Calculations on B9C2N9 (space group R3m) with r²SCAN+rVV10 yield a magnetization M of 0.00 μ_B/atom.

Calculations on Sb2O5 (space group P21/c) with HSE06 yield a magnetization M of 0.00 μ_B/atom.